[r2SCAN+rVV10] cation-substituted wurtzite AlN with 25 Mg and 25 Hf atoms per 100 cation sites and the dopants filling neighboring c-plane layers one at a time, stress-free, Al24Mg12Hf12N48 cell: ε11^S (static, ⊥ c) = 9.40, low-frequency dielectric constant for E ∥ c, clamped cell = 10.38
[LDA] Sr/Sn co-substituted wurtzite GaN with cation-site fractions of 8.33% Sr and 8.33% Sn, stress-free, one quasi-random Ga40Sr4Sn4N48 cell (remark: not checked against measurements): ε11^S (static, ⊥ c) = 10.98, low-frequency dielectric constant for E ∥ c, clamped cell = 12.26
[PBEsol] wurtzite ZnO with Li on 8.33% of the cation sites and Y on 8.33% of the cation sites, stress-free, one quasi-random Zn40Li4Y4O48 cell (remark: not checked against measurements): ε11^S (static, ⊥ c) = 9.96, low-frequency dielectric constant for E ∥ c, clamped cell = 12.71